First-principles data

Calculations on an O atom (bonded to 1 In and 2 Ga at 1.83 to 2.20 Å) in a-InGaZnO4 (defect-free, melt-quenched sample 3) with r²SCAN with semicore states (remark: such values missed their lab check; a learned potential made the glass) yield a ¹⁷O quadrupole coupling C_Q (eQV_zz/h) of 4.85 MHz.